Calculated properties

formula; space group; system; functional; remark; result
amorphous Al2SiO5; -; one Kr atom, at one cell's lowest site, centred 2.91 Å from the nearest atom of the undisturbed glass, closest contact Kr to O 3.01 Å; PBE0-D3(BJ) on r2SCAN+rVV10 geometries; "not checked against measurements; a learned potential made the glass"; binding energy of the dissolved species in the host (free gas as zero, negative if bound) -0.20 eV
polar o-HfO2 co-doped on the cation sublattice with Si (6.25%) and Ti (6.25%); -; cell and ions relaxed to zero stress, single Hf28Si2Ti2O64 SQS cell, single-domain state, 1 along the long axis, 3 along P measured from the fluorite phase; DFT (PBEsol); "not checked against measurements; the polar phase is strongly distorted"; "stiffness tensor element c44 72 GPa; stiffness tensor element c55 29 GPa; stiffness tensor element c66 81 GPa"
4H-SiC; P63mc; As on Si's site next to Sc on Si's site, 4H polytype, charge +1, spin 1/2, on the hexagonal site of Si and the quasi-cubic site of Si, about Cs symmetry; hybrid DFT (HSE06); -; "integrated spin density summed over all As sites 0.00 electrons; integrated spin density summed over all C sites 0.87 electrons; integrated spin density summed over all Sc sites 0.10 electrons; integrated spin density summed over all Si sites 0.03 electrons"
amorphous SiO2 on amorphous InGaZnO4; -; "O atom (bonded to 1 H at 0.97 Å and 2 In at 2.09 to 2.13 Å; bonded to the added H; 0.9 Å into the amorphous InGaZnO4 from the interface) at a Ga vacancy with added 2 H (charge +1; 2.1 Å into the amorphous InGaZnO4 from the interface) in a stack"; hybrid DFT (HSE06); "one small model of the interface; includes a wider rearrangement of the stack; an unsure alignment; atoms move off their sites"; q_O (IAO, ground state) -0.79 e
monoclinic ZrO2; -; Mn replacing Zr, net magnetization 4 μB (q = -1), 5 μB (q = -2); DFT (r2SCAN); -; "mass-weighted displacement ΔQ between charge states -1 and -2 2.66 amu^½ Å; maximum ionic displacement between the -1 and -2 charge states 0.25 angstrom"
clean Ir(111); -; "band of the rock of CH3 bonded to N (mixed with the antisymmetric deformation of CH3 bonded to N; the highest in wavenumber of 4 such; 3 modes per cell) at the reacting site after the step Hf(NMe2)4 → Hf(NMe2)3* + NMe2*, 1.0 nm² surface cell"; DFT (PBEsol); "such values missed their lab check in r2SCAN+rVV10; the product may have lower forms"; intensity-weighted mean harmonic frequency 1221 cm^-1
reaction Ni(dmap)2* → Ni(dmap)* + dmap* on Ni/Si-terminated NiSi(111) precovered with 3.9 I per nm²; -; 1.54 nm² cell, dmap: 1-dimethylamino-2-propoxide; r2SCAN+rVV10//rev-vdW-DF2; the same calculation in rev-vdW-DF2 missed its lab check on clean surfaces' barriers; reaction barrier measured from the adsorbed reactant 0.57 eV
H interstitial in amorphous In-Hf-O (In:Hf = 5:1); -; structure 2, 155 atoms per cell; HISS + transition-state theory with r2SCAN prefactors; "a learned potential made the glass; the activation energy is too high, to judge by measurements on In-Ga-Zn oxides"; "activation energy for defect diffusion (charge +1, 100–400 °C) 1.30 eV; log10 of the diffusion prefactor in cm²/s (charge +1, 100 to 400 °C) -0.7"
initially clean GaAs(110) after adsorption of 3.0 F atoms per nm²; -; reaction 1/2 F2(g) → F(surface), 1.35 nm² supercell; rev-vdW-DF2//r2SCAN+rVV10; "r2SCAN+rVV10 missed its lab check on metals; a rebuilt layer, which a real surface needn't reach"; "mean reaction energy between zero coverage and this coverage -3.44 eV; mean ΔE_rxn from 1.5 nm⁻² up to this coverage -3.77 eV"
BPSG dielectric containing three boron and two phosphorus atoms per 14 silicon atoms (represented by Si28B6P4O75); -; reaction Si-O + H2S → Si-SH + H-O of one molecule with one Si-O bond, search over bonds of this kind, lowest result; PBE0-D3(BJ) on r2SCAN+rVV10 geometries; "barely checked against measurements; the glass is a bond-switching model; probably about 0.2 eV too low, to judge by coupled cluster on molecules; includes a lasting rearrangement of the glass"; energy of the transition state with respect to the separated reactants (free molecule and glass) 0.99 eV
reactant complex of the gas-phase ligand exchange Sb(N(CH3)2)3 + AlCl3 → Sb(N(CH3)2)2Cl + Al(N(CH3)2)Cl2; -; spin multiplicity 1; ωB97X-D3(BJ); -; "Sb-N bond length (bond that breaks during the reaction) 2.18 angstrom; Sb-N MBO (bond broken on reaction) 0.60; Al-Cl bond length (bond that breaks during the reaction) 2.14 angstrom; Al-Cl MBO (bond broken on reaction) 1.04; Sb–Cl separation for the bond created by the reaction 3.31 angstrom; antimony-chlorine bond order from Mayer analysis for the bond that the reaction forms 0.10"
clean Al(111); -; "band of the symmetric N-C stretch of CH3 bonded to N (mixed with the rock of CH3 bonded to N; one mode per cell) at the reacting site after the step SiMe3(NMe2) → SiMe3* + NMe2*, 1.1 nm² surface cell"; r2SCAN+rVV10; "not checked against measurements; the product may have lower forms"; infrared intensity I_⊥ (per cell, field perpendicular to the surface plane) 21 km/mol
amorphous In-Ga oxide (In:Ga = 1:5); -; "O atom (bonded to 3 Ga; 2.72 Å from the defect) at an O vacancy holding one H (charge +1; as H on metal; the missing O was bonded to 3 Ga; nearest metals Ga at 1.8 Å, Ga at 1.9 Å, Ga at 2.2 Å, Ga at 3.6 Å and Ga at 3.8 Å)"; LAK on r2SCAN geometries; "such values missed their lab check; a learned potential made the glass"; ¹⁷O NMR quadrupolar coupling parameter C_Q 4.36 MHz
zinc-blende AlAs; F-43m; C on As's site next to Te on As's site, charge 0, Cs symmetry, local vibrational mode: the 3rd highest of 13 found about its light atoms, mainly a stretch of Al-C; HSE06 at r2SCAN's lattice; further local modes may be missing; harmonic frequency calculated in the 64-atom host supercell with one k-point 613 cm^-1
monoclinic HfO2; P21/c; Si on Hf's site next to Ta on Hf's site, charge 0, spin 1/2, about C1 symmetry, nucleus: Hf with 7 O at 2.04 to 2.24 Å, 3.46 Å from the atom with the most spin; r2SCAN on HSE06 geometries; -; Voronoi spin population of the atom 0.011 electrons
uncovered InAs (110) crystal face; -; "etch step *AsH + HF(g) → F (on 1 In) + *AsH-H (HF splitting its H-F bond; once the site has reacted with 1 HF), cell area 1.57 nm²"; rev-vdW-DF2//r2SCAN+rVV10; not checked against measurements; adsorption energy of the pre-reaction complex (negative if exothermic) -1.05 eV
reaction Ni(acac)2(g) + SiH(CH3)3(g) → Ni(s) + SiH3OC(CH3)(CHC(CH3)(O))(g) + 7/2 C2H4(g) + CO2(g); -; acac: acetylacetonate; RPBE//rev-vdW-DF2; this method missed its lab check, putting depositions too far uphill; "reaction energy (electronic) 2.88 eV; reaction free energy ΔG(T = 200 °C, p_i = 1 bar for each gas) -0.03 eV; reaction free energy ΔG(T = 300 °C, p_i = 1 bar for each gas) -0.56 eV; reaction free energy ΔG(T = 400 °C, p_i = 1 bar for each gas) -1.09 eV"
MgO(100) at zero adsorbate coverage; -; reaction Mg(OiPr)* + iPrOH(g) → Mg(OiPr)2* + H* (on O) at a top Mg atom (originally bonded to 5 O), 1.41 nm² supercell; rev-vdW-DF2//r2SCAN+rVV10; "not checked against measurements; a state may be metastable"; reaction energy of the ligand's uptake -1.51 eV
interstitial In atom in the vicinity of the a-Al2O3/a-InGa3Zn2O8 interface; -; 5.7 Å into the amorphous InGa3Zn2O8 from interface 2, bonded to 6 O at charge +3, bonded to 1 In + 3 O at charge +1, Fermi level at the VBM of amorphous InGa3Zn2O8, against tetragonal In; hybrid DFT (HSE06); "one site in one model; not converged with the cell's size; a hybrid's energy for a metal is a doubtful reference; not checked against measurements"; defect formation energy E_f for q = +3 -7.92 eV
diffusion of the pair of substitutional Sb and a vacancy on Si sites along the coincidence interface of tetragonal MoSi2(110) with N-terminated TiN(111); -; matched at 4:9 surface cells, rotated by 0.1°, TiN strained by 0.9% and 0.6%; RPBE; "the same calculation in r2SCAN missed its lab check; an idealized interface"; defect segregation energy, E_seg, from the MoSi2 bulk to the boundary (negative for attraction) -1.82 eV
low-cristobalite SiO2(101) carrying 4.9 single (Q³) SiOH groups per 100 Å²; -; "reaction O-Ti(C5Me5)(OMe)2* + H2O → O-Ti(C5Me5)(OH)(OMe)* + MeOH (co-reactant's ligand exchange; following O-H* + Ti(C5Me5)(OMe)3 → O-Ti(C5Me5)(OMe)2* + MeOH; the grafted Ti is bonded to one O of the surface), cell area 1.63 nm²"; r2SCAN+rVV10; -; "pre-reaction HOMO level of the slab relative to E_vac -5.42 eV; slab LUMO energy relative to vacuum before the reaction step -2.03 eV; change in outward dipole moment per cell from the initial surface to the transition state 0.10 e Å; Hirshfeld (stockholder) charge of the reacting Ti atom in the transition structure 0.91 e"
Si; -; C on a lattice site next to a Cl interstitial defect, net magnetization 1 μB (q = 0), 0 μB (q = -1), metastable geometry for q = 0; DD-r2SCAN; "it has rearranged away from the named sites; such values missed their lab check"; "relaxation energy in charge state 0, from the equilibrium geometry of charge state -1 0.20 eV; mean number of phonons emitted (Huang–Rhys factor) on relaxing in charge state 0 from the charge -1 geometry 13; effective vibrational energy ħΩ of the charge 0 state along the 0/-1 configuration coordinate 16 meV; relaxation energy in charge state -1, from the equilibrium geometry of charge state 0 0.24 eV; mean number of phonons emitted (Huang–Rhys factor) on relaxing in charge state -1 from the charge 0 geometry 13; effective vibrational energy ħΩ of the charge -1 state along the 0/-1 configuration coordinate 18 meV"
Ru(10-10) with a terrace F coverage of 9.8 nm⁻²; -; etch step *RuO2 + *F → RuO2F(g) (the Ru is an adatom, and takes F from the terrace), 0.92 nm² supercell; rev-vdW-DF2//r2SCAN+rVV10; "not checked against measurements; its electronic state is in doubt; r2SCAN+rVV10's magnetism here may be an artefact"; "reaction energy with the products still adsorbed 0.02 eV; reaction energy with the product kept adsorbed in its lowest-energy geometry found -0.40 eV"
amorphous InGaZnO_x (In/Ga/Zn molar ratio 1/4/1); -; "Zn atom (bonded to 5 O and 1 H; to 5 O without the defect; 1.80 Å from the defect) at interstitial H (charge -1; as H on metal; nearest metals Ga at 1.6 Å, Zn at 1.8 Å, Ga at 2.8 Å, Ga at 2.9 Å and In at 3.1 Å)"; DFT (r2SCAN); "such values missed their lab check; a learned potential made the glass; usually not the lowest form at this charge; includes a lasting rearrangement of the glass"; "nuclear quadrupole coupling constant C_Q of ⁶⁷Zn 11.1 MHz; η (EFG) 0.31"